| Crystal | Space group | Case | Functional | Result |
|---|---|---|---|---|
| orthorhombic La2ScTaO7 | Cmmm, No. 65 | with the lattice vectors of La2LuTaO7 | r2SCAN | mean distance to the nearest neighbour 2.151 Å; mean distance from the Sc site to its 8 nearest neighbours 2.477 Å |
| orthorhombic TiNbO4 | Cmmm, No. 65 | [001]–[010] shear strain: +4.5% | PBEsol | mean distance to the nearest neighbour 1.984 Å; shortest distance from Ti to its first shell of neighbours 1.971 Å; longest distance from Ti to its first shell of neighbours 1.992 Å |
| spinel MgRh2O4 | Fd-3m, No. 227 | -3% strain along the [001] axis, no transverse cell relaxation | PBEsol | mean distance to the nearest neighbour 1.990 Å; shortest distance from O to its first shell of neighbours 1.975 Å; longest distance from O to its first shell of neighbours 2.030 Å |
| HfMoSeTe3 | P3m1 | +2% biaxial strain in the (0001) plane, other dimensions held | rev-vdW-DF2 | mean distance to the nearest neighbour 2.760 Å; shortest distance from Hf to its first shell of neighbours 2.674 Å; longest distance from Hf to its first shell of neighbours 2.900 Å |
| orthorhombic HfGeW2O10 | Pmm2, No. 25 | -3% biaxial strain in (001), no Poisson relaxation | PBEsol | mean distance to the nearest neighbour 1.829 Å; shortest distance from Ge to its first shell of neighbours 1.768 Å; longest distance from Ge to its first shell of neighbours 1.918 Å |
| rhombohedral MnPdTi2O6 | R3, No. 146 | with the lattice vectors of MnNiTi2O6 | PBEsol | mean distance to the nearest neighbour 1.913 Å; mean distance from the Pd site to its 6 nearest neighbours 2.188 Å |
| tetragonal Zn5S4Se | I-4m2, No. 119 | +2.4% biaxial strain in (001), no Poisson relaxation | r2SCAN | mean distance to the nearest neighbour 2.387 Å; shortest distance from Se to its first shell of neighbours 2.463 Å; longest distance from Se to its first shell of neighbours 2.463 Å |
| CaZn2N2 | P-3m1 | on the lattice of SrZn2N2 | PBE | mean distance to the nearest neighbour 2.250 Å; mean distance from the Ca site to its 6 nearest neighbours 2.641 Å |
| rhombohedral Li7Ag2N3 | R-3m, No. 166 | [1-100]–[0001] shear strain: +1.8% | PBE | mean distance to the nearest neighbour 2.058 Å; shortest distance from Ag to its first shell of neighbours 2.097 Å; longest distance from Ag to its first shell of neighbours 2.102 Å |
| orthorhombic TiTaMo4 | Amm2, No. 38 | +2.4% strain along the [001] axis, no transverse cell relaxation | PBE | mean distance to the nearest neighbour 2.752 Å; shortest distance from Ti to its first shell of neighbours 2.749 Å; longest distance from Ti to its first shell of neighbours 3.248 Å |
| Ga3As2Sb | Cm | on the lattice of In3As2Sb | r2SCAN | mean distance to the nearest neighbour 2.664 Å; mean distance from the Ga site to its 4 nearest neighbours 2.712 Å |
| orthorhombic ZrTa3Ge4 | Pmm2, No. 25 | with the lattice vectors of ZrTa3Si4 | PBE | mean distance to the nearest neighbour 2.655 Å; mean distance from the Ge site to its 10 nearest neighbours 2.819 Å |
| rhombohedral SnSi3 | R3m, No. 160 | with the lattice vectors of GeSi3 | PBE | mean distance to the nearest neighbour 2.335 Å; mean distance from the Sn site to its 4 nearest neighbours 2.470 Å |
| monoclinic Ti3S2Se2Te2 | C2/m, No. 12 | with the lattice vectors of Hf3S2Se2Te2 | rev-vdW-DF2 | mean distance to the nearest neighbour 2.572 Å; mean distance from the Ti site to its 6 nearest neighbours 2.633 Å |
| tetragonal Re2Al | I4/mmm, No. 139 | with the lattice vectors of Au2Al | PBEsol | mean distance to the nearest neighbour 2.744 Å; mean distance from the Re site to its 14 nearest neighbours 2.944 Å |
| tetragonal Al4PSbAs2 | I-4, No. 82 | +2.4% biaxial strain in (110), no Poisson relaxation | r2SCAN | mean distance to the nearest neighbour 2.483 Å; shortest distance from Sb to its first shell of neighbours 2.649 Å; longest distance from Sb to its first shell of neighbours 2.668 Å |
| SnAsSe3 | - | sheet, +4.8% uniaxial strain in its plane, at right angles to a shortest lattice vector | PBEsol | mean distance to the nearest neighbour 2.472 Å; height between the outermost atoms 3.676 Å; shortest distance from Se to its first shell of neighbours 2.361 Å; longest distance from Se to its first shell of neighbours 2.408 Å; transverse strain in the plane -3.327 % |
| AgCu3As4S4 | Pm | -3% biaxial strain in the (001) plane, other dimensions held | PBEsol | mean distance to the nearest neighbour 2.246 Å; shortest distance from Cu to its first shell of neighbours 2.211 Å; longest distance from Cu to its first shell of neighbours 2.340 Å |
| Hf4S3Te3Se2 | - | atomically thin sheet, under an in-plane biaxial strain of +1% | PBE | mean distance to the nearest neighbour 2.658 Å; height between the outermost atoms 3.890 Å; shortest distance from Te to its first shell of neighbours 2.890 Å; longest distance from Te to its first shell of neighbours 2.934 Å |
| trigonal InGa3Se4 | P3m1, No. 156 | with the lattice vectors of InGa3S4 | PBE+D3(BJ) | mean distance to the nearest neighbour 2.458 Å; mean distance from the Se site to its 3 nearest neighbours 2.467 Å |
| Ni4Bi3Sb | P-6m2 | +3% uniaxial strain along [1-100], other dimensions held | PBEsol | mean distance to the nearest neighbour 2.619 Å; shortest distance from Sb to its first shell of neighbours 2.665 Å; longest distance from Sb to its first shell of neighbours 2.694 Å |
| Hf3Zr2O10 | R-3m | +4.5% biaxial strain in the (10-10) plane, other dimensions held | PBEsol | mean distance to the nearest neighbour 2.204 Å; shortest distance from O to its first shell of neighbours 2.195 Å; longest distance from O to its first shell of neighbours 2.306 Å |
| EuGe2-type CaSi2 | - | -2.25% biaxial strain in (11-20), no Poisson relaxation | PBEsol | mean distance to the nearest neighbour 2.537 Å; shortest distance from Si to its first shell of neighbours 2.343 Å; longest distance from Si to its first shell of neighbours 2.362 Å |
| TaSn3Se8 | - | atomically thin sheet, under an in-plane biaxial strain of +1% | r2SCAN | mean distance to the nearest neighbour 2.656 Å; height between the outermost atoms 3.117 Å; shortest distance from Sn to its first shell of neighbours 2.709 Å; longest distance from Sn to its first shell of neighbours 2.763 Å |
| AlVO4 | I-4m2 | +1% biaxial strain in the (100) plane, other dimensions held | PBE | mean distance to the nearest neighbour 1.888 Å; shortest distance from V to its first shell of neighbours 1.874 Å; longest distance from V to its first shell of neighbours 1.902 Å |
| monoclinic MgCdZn4O6 | Cm, No. 8 | -2.4% strain along the [010] axis, no transverse cell relaxation | PBE | mean distance to the nearest neighbour 1.995 Å; shortest distance from Mg to its first shell of neighbours 1.934 Å; longest distance from Mg to its first shell of neighbours 1.995 Å |
| tetragonal Rb2PbSnI6 | P4/mmm, No. 123 | with the lattice vectors of Cs2PbSnI6 | PBE | mean distance to the nearest neighbour 3.419 Å; mean distance from the Rb site to its 12 nearest neighbours 4.495 Å |
| rhombohedral CrFe3O6 | R3, No. 146 | with the lattice vectors of TiFe3O6 | PBE | mean distance to the nearest neighbour 1.955 Å; mean distance from the Cr site to its 6 nearest neighbours 2.003 Å |
| orthorhombic LaY3N4 | Cmmm, No. 65 | +2% biaxial strain in (001), no Poisson relaxation | PBEsol | mean distance to the nearest neighbour 2.488 Å; shortest distance from N to its first shell of neighbours 2.451 Å; longest distance from N to its first shell of neighbours 2.571 Å |
| orthorhombic AuIn4 | Ccce, No. 68 | +1.5% biaxial strain in (001), no Poisson relaxation | PBE | mean distance to the nearest neighbour 2.924 Å; shortest distance from Au to its first shell of neighbours 2.924 Å; longest distance from Au to its first shell of neighbours 2.927 Å |
| monoclinic MgCdZnO3 | P21, No. 4 | +3% biaxial strain in (001), no Poisson relaxation | r2SCAN | mean distance to the nearest neighbour 2.051 Å; shortest distance from Mg to its first shell of neighbours 2.007 Å; longest distance from Mg to its first shell of neighbours 2.029 Å |
| orthorhombic LiH2OCl | Cmcm, No. 63 | with the lattice vectors of LiH2OBr | PBEsol | mean distance to the nearest neighbour 1.448 Å; mean distance from the Cl site to its 2 nearest neighbours 2.190 Å |